| Compound | Space group | System | Functional | Electronic density of states near the Fermi level (within about 0.2 eV) [states/eV per atom] |
|---|---|---|---|---|
| SeSnTe | No. 164 | biaxial ε∥ = -1.5%, (0001) plane | HISS | 0.295 |